Calculations on an O atom (bonded to 2 In and 1 Ga; 3.69 Å from the defect) at interstitial H (charge +1; as a hydroxyl; nearest metals Ga at 2.3 Å, Ga at 2.5 Å, Zn at 2.6 Å, In at 2.7 Å and Zn at 3.2 Å) in amorphous In-Ga-Zn oxide (In:Ga:Zn = 2:2:1) with LAK on r2SCAN geometries (remark: such values missed their lab check; a learned potential made the glass) yield a ¹⁷O QCC (C_Q) of 2.52 MHz.
Calculations on an O atom (bonded to 3 Ga at 1.87 to 1.99 Å) in amorphous Ga2O3 (pristine, quenched model 1) with DFT (r2SCAN) (remark: such values missed their lab check; a learned potential made the glass; the sign means little, as η is near 1) yield a ¹⁷O QCC (C_Q) of -3.08 MHz and a quadrupolar asymmetry parameter η_Q of 0.98.